cubic TiO<sub>2</sub> (space group Fm-3m, no. 225) by PET-MAD-S 1.6 (machine-learned potential) → lowest ω<sub>opt</sub>(Γ) (< 0 if imaginary) -81.50 1/cm
orthorhombic YScGaN<sub>3</sub> (space group Imm2, no. 44) by DFT-PBE → lowest ω<sub>opt</sub>(Γ) (< 0 if imaginary) -230.4 1/cm
cubic InN, +1.5% axial strain in the [110] direction by PET-OMat-S (machine-learned potential) → lowest ω<sub>opt</sub>(Γ) (< 0 if imaginary) 425.7 1/cm
S (space group P3221), +3% uniaxial strain along [1-100], other dimensions held by PET-MAD-S 1.6+D3(BJ) (machine-learned potential) → lowest ω<sub>opt</sub>(Γ) (< 0 if imaginary) 110.6 1/cm
trigonal MgZnSe<sub>2</sub> (space group P3m1, no. 156), (0001)-plane biaxial strain: +1.6%, cell clamped out of plane by PET-OMAD-S+D3(BJ) (machine-learned potential) → lowest ω<sub>opt</sub>(Γ) (< 0 if imaginary) 47.92 1/cm
ReSeTe, 2D slab by PET-OMAD-S (machine-learned potential) → lowest ω<sub>opt</sub>(Γ) (< 0 if imaginary) 115.0 1/cm
tetragonal Ag<sub>2</sub>AlGaSe<sub>4</sub> (space group I-4, no. 82) by PET-MAD-S 1.6 (machine-learned potential) → lowest ω<sub>opt</sub>(Γ) (< 0 if imaginary) 32.94 1/cm
GeSe, 2D slab, biaxial in-plane strain ε = -1.5% by AM05 → lowest ω<sub>opt</sub>(Γ) (< 0 if imaginary) 78.11 1/cm
rhombohedral Ga<sub>2</sub>SeS (space group R3m, no. 160), +3.38% shear deformation between [1-100] and [0001] by PBE+D3(BJ) → lowest ω<sub>opt</sub>(Γ) (< 0 if imaginary) 61.25 1/cm
tetragonal In<sub>3</sub>PSb<sub>2</sub> (space group I-4m2, no. 119), (001)-plane biaxial strain: +1.5%, cell clamped out of plane by PBE+D3(BJ) → lowest ω<sub>opt</sub>(Γ) (< 0 if imaginary) 36.54 1/cm
2H-WS<sub>2</sub> (space group P6<sub>3</sub>/mmc, no. 194), (0001) plane strained biaxially by +3% by r2SCAN+rVV10 → lowest ω<sub>opt</sub>(Γ) (< 0 if imaginary) 24.07 1/cm
fluorite-type SrCl<sub>2</sub> (space group Fm-3m, no. 225), (001)-plane biaxial strain: +2%, cell clamped out of plane by DFT-PBEsol → lowest ω<sub>opt</sub>(Γ) (< 0 if imaginary) 125.6 1/cm, average high-frequency dielectric constant 2.957, mean long-wavelength refractive index 1.720, birefringence Δn (n<sub>e</sub> − n<sub>o</sub>) -0.004; vs expt.: unstrained SrCl2 (Fm-3m): refractive index = 1.65 (at 589 nm); unstrained SrCl2 (fluorite, Fm-3m): electronic permittivity = 2.7 (80 K)
theta-Al<sub>2</sub>O<sub>3</sub> by rigid-ion Morse (force field) → lowest ω<sub>opt</sub>(Γ) (< 0 if imaginary) 179.6 1/cm
cubic LiIrSc<sub>2</sub> (space group Fm-3m, no. 225) by DFT-r2SCAN → lowest ω<sub>opt</sub>(Γ) (< 0 if imaginary) 149.0 1/cm
WMoTe<sub>4</sub>, 2D slab, biaxial in-plane strain ε = -1.6% by DFT-r2SCAN → lowest ω<sub>opt</sub>(Γ) (< 0 if imaginary) 76.89 1/cm
tetragonal KIrMnAs<sub>2</sub> (space group I-4m2, no. 119) by PET-OMat-S (machine-learned potential) → lowest ω<sub>opt</sub>(Γ) (< 0 if imaginary) 91.73 1/cm
orthorhombic InGa<sub>3</sub>Sb<sub>4</sub> (space group Amm2, no. 38) by DFT-r2SCAN → lowest ω<sub>opt</sub>(Γ) (< 0 if imaginary) 36.53 1/cm
monoclinic BeGa<sub>2</sub>O<sub>4</sub> (space group P2<sub>1</sub>/m, no. 11) by PET-OMat-S+D3(BJ) (machine-learned potential) → lowest ω<sub>opt</sub>(Γ) (< 0 if imaginary) 76.07 1/cm
cubic BaSrZr<sub>2</sub>O<sub>6</sub> (space group Fm-3m, no. 225), cell parameters taken from BaCaZr<sub>2</sub>O<sub>6</sub> by DFT-r2SCAN → lowest ω<sub>opt</sub>(Γ) (< 0 if imaginary) -144.3 1/cm
InAl3S6 (space group Cm) by MACE-MPA-0 (machine-learned potential) → lowest ω<sub>opt</sub>(Γ) (< 0 if imaginary) 54.22 1/cm
hexagonal SrHfZn<sub>6</sub>Ge<sub>3</sub> (space group P-6, no. 174) by PET-OMat-S (machine-learned potential) → lowest ω<sub>opt</sub>(Γ) (< 0 if imaginary) 69.02 1/cm
cubic CsW<sub>2</sub>S<sub>6</sub> (space group Fd-3m, no. 227) by PET-MAD-S 1.6 (machine-learned potential) → lowest ω<sub>opt</sub>(Γ) (< 0 if imaginary) -138.9 1/cm
trigonal Pt<sub>2</sub>S<sub>3</sub>Se (space group P3m1, no. 156), cell parameters taken from Zr<sub>2</sub>S<sub>3</sub>Se by rVV10 → lowest ω<sub>opt</sub>(Γ) (< 0 if imaginary) 19.49 1/cm
Ba2ZrPbO6 (space group P4/mmm) by MACE-MPA-0 (machine-learned potential) → lowest ω<sub>opt</sub>(Γ) (< 0 if imaginary) -60.49 1/cm